Calculations on vacant O site in amorphous In–Ga oxide (In:Ga = 1:2) with HISS (remark: a learned potential made the glass; not checked against measurements) yield a standard deviation over samples of the long-range migration barrier from the deepest site (charge +2) of 0.43 eV.
With transition-state theory on ωB97M-V//r2SCAN+rVV10, we obtain for bis(cyclopentadienyl)dihydridomolybdenum adsorbed on hydroxylated monoclinic ZrO2(-111), with 4.5 bridging OH per nm² (1.33 nm² cell) (remark: not checked against measurements; includes a rearrangement of the surface) a Arrhenius activation energy of molecular desorption (250 °C) of 1.01 eV, a log10 of the rate constant of molecular desorption in s⁻¹ (150 °C) of 5.2, a log10 of the rate constant of molecular desorption in s⁻¹ (250 °C) of 7.6, a log10 of the rate constant of molecular desorption in s⁻¹ (350 °C) of 9.1 and a log10 of the rate constant of molecular desorption in s⁻¹ (450 °C) of 10.2.
Calculations on the reaction [C5H7O2]* + Ru(EtCp)2 → EtCp* + [C5H7O2]Ru(EtCp)* (Ru(EtCp)2 = bis(ethylcyclopentadienyl)ruthenium) at a full inhibitor layer of acetylacetone (enol) (bound by Hacac + OH* → C5H7O2* + H2O; 2.8 per nm²) on wurtzite CoO(0001) with 5.7 bridging OH per nm² (a model of cobalt's native oxide) (1.40 nm² cell, gas at 10 Pa) with transition-state theory on optB88-vdW//r2SCAN+rVV10 (remark: not checked against measurements; a structure isn't fully relaxed; from a constrained structure, not a true saddle; the final products' energy is unknown; this method nearly closes the oxide's gap; with estimated vibrations) yield a log10 of the net rate per site in s⁻¹, ignoring competing reactions (150 °C) of -60.2, a log10 of the net rate per site in s⁻¹, ignoring competing reactions (250 °C) of -48.9 and a log10 of the net rate per site in s⁻¹, ignoring competing reactions (350 °C) of -41.2.
Calculations on the band of the rock of NH3 bonded to Al (6 modes per cell) on NH2/NH3-terminated AlN(0001) (3:1 ratio, all surface Al atoms capped) (1.0 nm² cell) with GGA-PBEsol (remark: not checked against measurements; the slab has an unscreened polarization field; rough, from few k-points) yield an infrared intensity (per cell, summed over both in-plane directions) of 1700 km/mol.
Calculations on a Cu(In) center in ordered In0.75Al0.25As in P-43m (an ordered alloy, with the pure elements as reservoirs) with HSE (remark: not converged with the cell's size; not checked against measurements) yield a formation energy with Fermi level at valence band top (charge 0) of 2.43 eV.
Calculations on the Σ5 (001) twist grain boundary in fluorite CoSi2 with r²SCAN (remark: a lower structure may exist) yield a shortest Co-Co distance of 2.57 Å, a shortest Co-Si distance of 2.16 Å and a shortest Si-Si distance of 2.45 Å.
Calculations on a single gas-phase pair of neutral In and Au atoms (lowest electronic state found, relative to the separate atoms) with scalar-relativistic r2SCAN (remark: not checked against measurements) yield an interaction energy (0.4 Å apart) of 8466.9 eV, an interaction energy (0.45 Å apart) of 5899.5 eV, an interaction energy (0.5 Å apart) of 4249.2 eV, an interaction energy (0.6 Å apart) of 2364.1 eV, an interaction energy (0.7 Å apart) of 1363.4 eV and an interaction energy (0.8 Å apart) of 807.2 eV.
Calculations on the reaction cyclo[CH2CHCHCHCHCH]* → C6H6* + H* on Ru/Si-terminated CsCl-type RuSi(110) with harmonic transition-state theory on rev-vdW-DF2 (remark: this method missed its lab check on barriers) yield a log10 of the forward rate constant in s⁻¹ (200 °C) of 7.3, a log10 of the forward rate constant in s⁻¹ (300 °C) of 8.5, a log10 of the forward rate constant in s⁻¹ (400 °C) of 9.3 and a log10 of the backward rate constant in s⁻¹ (300 °C, per site at unit coverages) of 6.0.